orthorhombic CoCrFeO$_{4}$ (Imma, orthorhombic), neutral interstitial H atom ($\mathrm{H_{i}}$), 28 atoms per supercell / HISS (remark: not the ground state) / net spin magnetization integrated over the cell: 43 μ_B / maximum local spin moment: 4.093 μ_B
MgCd3Se4 (P3m1), Sb substituting for Se (site 1 of 4), 1 in 16 / AM05 (remark: doubtful: the moment doesn't fit the electron count, so bands are partly filled on this k-mesh) / net spin magnetization integrated over the cell: 0.554 μ_B / maximum local spin moment: 0.128 μ_B
cubic Rb$_{2}$NaAlH$_{6}$ (Fm$\bar{3}$m, cubic), Sn substitutional on Al ($\mathrm{Sn_{Al}}$), substitution level 1/4 / DFT-PBEsol (remark: doubtful) / net spin magnetization integrated over the cell: 0.481 μ_B / maximum local spin moment: 0.045 μ_B
cubic CsVF$_{3}$, neutral interstitial H atom ($\mathrm{H_{i}}$), 30 atoms per supercell / DFT-PBEsol / net spin magnetization integrated over the cell: 1 μ_B / maximum local spin moment: 2.361 μ_B
orthorhombic HBiSe$_{2}$O$_{6}$ (Cmc2$_{1}$, orthorhombic), neutral Bi-on-Se antisite defect ($\mathrm{Bi_{Se}}$) (site 2 of 2), 60 atoms per supercell / DFT (LDA) / net spin magnetization integrated over the cell: 0.997 μ_B / maximum local spin moment: 0.113 μ_B
monoclinic CdGa$_{2}$SnO$_{6}$ (C2/c, monoclinic), Bi substitutional on Sn ($\mathrm{Bi_{Sn}}$), substitution level 1/4 / DFT-PBEsol (remark: doubtful: the moment doesn't fit the electron count, so bands are partly filled on this k-mesh) / net spin magnetization integrated over the cell: 0.780 μ_B / maximum local spin moment: 0.148 μ_B
theta-aluminum(III) oxide, W substitutional on Al ($\mathrm{W_{Al}}$) (4-fold site), substitution level 1/12 / DFT-r2SCAN / net spin magnetization integrated over the cell: 3 μ_B
trigonal Cd$_{2}$Zn$_{2}$SSe$_{3}$ (P3m1, trigonal), Bi substitutional on Se ($\mathrm{Bi_{Se}}$) (next to 4 Zn), substitution level 1/12 / DFT (LDA) (remark: doubtful: the moment doesn't fit the electron count, so bands are partly filled on this k-mesh) / net spin magnetization integrated over the cell: 0.557 μ_B / maximum local spin moment: 0.114 μ_B
tetragonal VAu$_{7}$Cu$_{8}$ (I4/mmm, tetragonal), middle one of the dopant pairs / DFT-PBEsol (remark: doubtful) / net spin magnetization integrated over the cell: 4.565 μ_B / energy change ΔE on forming the pair from isolated defects: -0.167 eV
orthorhombic KMgTlSiTe$_{4}$ (I222, orthorhombic), Ag substitutional on Mg ($\mathrm{Ag_{Mg}}$), substitution level 1/4 / DFT-PBEsol (remark: doubtful) / net spin magnetization integrated over the cell: 0.483 μ_B / maximum local spin moment: 0.047 μ_B
paratellurite (tellurium(IV) oxide), H substitutional on O ($\mathrm{H_{O}}$), substitution level 1/16 / optPBE-vdW / net spin magnetization integrated over the cell: 1 μ_B / maximum local spin moment: 0.302 μ_B
CdCN2 (R-3m), V substituting for Cd, 25% V / rSCAN / net spin magnetization integrated over the cell: 3 μ_B / maximum local spin moment: 2.313 μ_B